DFT results

crystal	space group	functional	result	measured
rhombohedral strontium titanate	R-3	r2SCAN+U+rVV10	density 4.64 g/cm³; signed distance to the hull of all other phases (positive above) 138 meV/atom	SrTiO3 (Pm-3m): density = 5.13 g/cm³ (synthetic)
triclinic Ca4 Cr1 Ni4 O28 P7	P1	r2SCAN+U	density 3.66 g/cm³	-
BiFeCl4	C2/m	HSE06	computed minimum direct energy gap 2.49 eV	-
tetragonal I1 P1 Zn2	I-42d	r2SCAN	volume per atom 25.7 Å³/atom	-
CrB-type manganese monoboride	-	r2SCAN	bulk modulus B_0 252 GPa	-
rhombohedral Ga1 Na1 O4 Si1	R3	r2SCAN	volume per atom 13.1 Å³/atom	-
orthorhombic Co8 Li3 Si8 Ti3 V5	Pmm2	r2SCAN	shear modulus 119 GPa; tensile modulus 295 GPa	-
orthorhombic Co3 Ga4 Ge2 Ni2	Immm	r2SCAN	shear modulus 64 GPa; tensile modulus 169 GPa	-